| compound | symmetry | method | heat of formation [eV/atom] |
|---|---|---|---|
| ScSrKSi₂O₇ | P2₁/c | r2SCAN | -3.2 |
| Ga₄Pt₅Sr₂ | Fmmm | r2SCAN | -0.9 |
| Ni₆CoMo | Amm2 | r2SCAN | 0.0 |
| LaCuSnTeSe2 | Cmcm | r2SCAN+rVV10 | -1.0 |
| ZrTi2Rh3 | P4/mmm | r2SCAN | -0.8 |
| Bi₅PtBa₂ | I4mm | r2SCAN+rVV10 | -0.6 |
| Sn₂PdBa | Cmcm | r2SCAN | -0.8 |
| AuCuPd₂Mg₄ | R3̄m | r2SCAN | -0.5 |
| AlPd₄Ac | Cmmm | r2SCAN | -0.9 |
| RbCuPa2S5 | I4/mcm | r2SCAN | -1.6 |
| Al₃Ga₂Ba₂ | C2/m | r2SCAN | -0.3 |
| Cd₂BiKF₈ | Pmmm | r2SCAN | -2.6 |
| HfRhSn | P-62m | r2SCAN | -0.8 |
| LaMgIn2Al | I-4m2 | r2SCAN | -0.4 |
| Ti₃HfSr₄O₁₂ | Cmmm | r2SCAN | -3.5 |
| In₂TlLi₃O₆ | C2/m | r2SCAN | -1.7 |
| InPS4 | C2221 | r2SCAN+rVV10 | -0.5 |
| ordered Ti₃Ga₁.₅Al₀.₅ | P2₁/m | r2SCAN | -0.4 |
| ordered In₀.₅Ga₀.₅Sn₂ | Immm | r2SCAN | 0.2 |
| Bi₂Sr₅O₂ | P4/mmm | r2SCAN+rVV10 | -2.0 |
| C₃H₈NaO₆P | P2₁/c | r2SCAN+rVV10 | -1.0 |
| C8H9NO3 | P-1 | r2SCAN+rVV10 | -0.3 |
| Ga₂Ca₃Ge₂ | Immm | r2SCAN | -0.7 |
| Au₄CuMg | C2/m | r2SCAN | -0.3 |
| TaW2Cr | F-43m | r2SCAN | 0.0 |
| MnTa₄Ge | P4/mcc | r2SCAN | -0.2 |
| AlCaAsO | P6₃mc | r2SCAN | -2.1 |
| ZnRh₉Nb₂ | P4/mmm | r2SCAN | -0.4 |
| PdRhMo₂ | P4/mmm | r2SCAN | -0.1 |
| Pt₅Ni | C2/m | r2SCAN | 0.0 |
| Ga₅Rh₃La₂ | Ibam | r2SCAN | -0.9 |
| PdSrBa | F4̄3m | r2SCAN | -0.4 |